First-principles data

A neutral selenium monovacancy in ordered Cd0.125Zn0.875Se in F-43m, no. 216 (site 16e at 0.87 0.87 0.87, Se-rich) was studied in r2SCAN meta-GGA, where its formation energy before relaxation equals 4.26 eV and its ΔM_tot equals 0.0 μB.
Within r2SCAN meta-GGA, a neutral oxygen monovacancy in BiO8V2Y in I-4m2, no. 119 (site 8i at 0.18 0 0.67, O-rich) is found to have a formation energy before relaxation of 5.49 eV and a ΔM_tot of 0.0 μB.
A neutral praseodymium monovacancy in Br5CPr3 in P-1, no. 2 (site 2i at 0.11 0.54 0.26, Pr-rich) was studied in r2SCAN+rVV10, where its formation energy before relaxation equals 2.92 eV.
A neutral Zn vacancy in Ca2AuZn7 in P-4m2 (site 1b at 0.5 0.5 0, Zn-rich) was studied in r2SCAN meta-GGA, where its formation energy before relaxation equals 0.88 eV.
Within r2SCAN meta-GGA, a neutral palladium monovacancy in BaGe3Pd in I4mm, no. 107 (Pd-rich) is found to have a formation energy before relaxation of 2.29 eV and a ΔM_tot of 0.0 μB.
A neutral sulfur monovacancy in In2S2Se in I41md, no. 109 (S-rich) was studied in r2SCAN+rVV10, where its formation energy before relaxation equals 2.98 eV and its ΔM_tot equals 0.0 μB.
A neutral iridium monovacancy in Ir9Ti2Zn in P4/mmm, no. 123 (site 1c at 0.5 0.5 0, Ir-rich) was studied in r2SCAN meta-GGA, where its formation energy before relaxation equals 1.94 eV and its ΔM_tot equals 0.0 μB.
Within r2SCAN meta-GGA, a neutral hafnium monovacancy in FeB-type HfSi in Pnma, no. 62 (Hf-rich) is found to have a formation energy before relaxation of 3.87 eV.
A neutral yttrium monovacancy in Al3NiY10 in P63/mmc, no. 194 (site 2a at 0 0 0, Y-rich) was studied in r2SCAN meta-GGA, where its formation energy before relaxation equals 1.65 eV and its ΔM_tot equals -2.6 μB.
A neutral N vacancy in h-BN in P63/mmc (N-rich) was studied in r2SCAN+rVV10, where its formation energy before relaxation equals 8.44 eV and its ΔM_tot equals 1 μB.
Within r2SCAN+rVV10, a neutral barium monovacancy in Au2BaS2 in I41/amd, no. 141 (Ba-rich) is found to have a formation energy before relaxation of 7.30 eV and a ΔM_tot of 0.0 μB.
A neutral gallium monovacancy in CoGaMn2 in Imm2, no. 44 (Ga-rich) was studied in r2SCAN meta-GGA (remark: ends as Co on Ga's site beside a vacancy of Co), where its formation energy before relaxation equals 2.51 eV and its ΔM_tot equals 2.5 μB.
Within r2SCAN meta-GGA, a neutral O vacancy in orthorhombic LaYO3 in Pnma (site 8d at 0.19 0.57 0.69, O-rich) is found to have a formation energy before relaxation of 6.97 eV and a ΔM_tot of 0.0 μB.
Within r2SCAN meta-GGA, a neutral boron monovacancy in BFe in Cmcm, no. 63 (B-rich) is found to have a formation energy before relaxation of 0.83 eV and a ΔM_tot of 1.4 μB.
A neutral bismuth monovacancy in hexagonal BiK3 in P63/mmc, no. 194 (Bi-rich) was studied in r2SCAN+rVV10, where its formation energy before relaxation equals 2.64 eV.
Within r2SCAN meta-GGA, a neutral cobalt monovacancy in antiperovskite Co4N (site 1a at 0 0 0, Co-rich) is found to have a formation energy before relaxation of 0.73 eV and a ΔM_tot of -1.4 μB.
A neutral nitrogen monovacancy in AsCa4NTe in Cmcm, no. 63 (N-rich) was studied in r2SCAN+rVV10, where its formation energy before relaxation equals 4.02 eV.
A neutral Ge vacancy in AlGeP in P3m1 (site 1a at 0 0 0.74, Ge-rich) was studied in r2SCAN meta-GGA, where its formation energy before relaxation equals 3.49 eV.
Within r2SCAN meta-GGA, a neutral oxygen monovacancy in NpO7P2 in Pa-3, no. 205 (site 4b at 0.5 0.5 0.5, O-rich) (remark: Another defect let the crystal relax to a form that is 5 meV per atom lower, so the crystal is unstable at 0 K, and these numbers are for the undistorted form) is found to have a formation energy before relaxation of 5.46 eV and a ΔM_tot of 0.0 μB.
Within r2SCAN meta-GGA, a neutral yttrium monovacancy in gamma-O7Si2Y2 in P21/c, no. 14 (Y-rich) is found to have a formation energy before relaxation of 17.00 eV and a ΔM_tot of 3 μB.
A neutral oxygen monovacancy in Br2Cl2OTaTl in C2, no. 5 (O-rich) was studied in r2SCAN+rVV10, where its formation energy before relaxation equals 6.89 eV and its ΔM_tot equals 1.9 μB.
A neutral germanium monovacancy in As3Ge11Si18 in P1, no. 1 (site 1a at 0.9 0.32 0.31, Ge-rich) was studied in r2SCAN meta-GGA (remark: ends as As on Ge's site beside a vacancy of As), where its formation energy before relaxation equals 2.56 eV.
A neutral phosphorus monovacancy in O8P2SrTi in C2/c, no. 15 (P-rich) was studied in r2SCAN meta-GGA, where its formation energy before relaxation equals 16.64 eV and its ΔM_tot equals 1 μB.
Within r2SCAN meta-GGA, a neutral S vacancy in MgHgS2 in R3m (site 3a at 0 0 0.88, S-rich) is found to have a formation energy before relaxation of 2.95 eV and a ΔM_tot of 0.0 μB.
A neutral titanium monovacancy in SiTi3 in P42/n, no. 86 (site 8g at 0.03 0.57 0.25, Ti-rich) was studied in r2SCAN meta-GGA, where its formation energy before relaxation equals 3.09 eV and its ΔM_tot equals 2.2 μB.
A neutral bismuth monovacancy in BiGd3O3 in C2/m, no. 12 (Bi-rich) was studied in r2SCAN meta-GGA, where its formation energy before relaxation equals 3.36 eV and its ΔM_tot equals 1 μB.
Within r2SCAN+rVV10, a neutral Au vacancy in Pr3Au3Bi4 in I-43d (Au-rich) is found to have a formation energy before relaxation of 1.27 eV.
Within r2SCAN meta-GGA, a neutral Ge vacancy in Co2Ge in Pnma (Ge-rich) (remark: ends as Co on Ge's site beside a vacancy of Co) is found to have a formation energy before relaxation of 2.32 eV and a ΔM_tot of 4.7 μB.
Within r2SCAN meta-GGA, a neutral carbon monovacancy in α-Al4C4Si (site 2b at 1/3 2/3 0.98, C-rich) is found to have a formation energy before relaxation of 3.58 eV and a ΔM_tot of 0.0 μB.
Within r2SCAN meta-GGA, a neutral lutetium monovacancy in Lu3O6Sc in R-3, no. 148 (Lu-rich) is found to have a formation energy before relaxation of 15.41 eV and a ΔM_tot of 1 μB.
A neutral Si vacancy in K2NiF4-type Ca2SiO4 in I4/mmm (Si-rich) was studied in r2SCAN meta-GGA, where its formation energy before relaxation equals 15.27 eV and its ΔM_tot equals 2 μB.
A neutral N vacancy in Ti3AlN in Pm-3m (N-rich) was studied in r2SCAN meta-GGA, where its formation energy before relaxation equals 3.83 eV and its ΔM_tot equals 0.0 μB.